Computed values

Task: estimate the ωB97M-V/C-PCM//B3LYP-D4 result for HF attack on a Si(OSiH<sub>3</sub>)(OH)<sub>2</sub>-OSiH<sub>3</sub> cluster representing SiO<sub>2</sub> with Si–O bond rupture in aqueous medium (no further explicit waters, etchant at 1 mol/L, associative path) (remark: this method missed its lab check; the change with temperature is unreliable).
Answer: log10 of the pseudo-first-order Eyring rate constant per bond in s⁻¹ at 80 °C and 1 mol/L etchant -3.7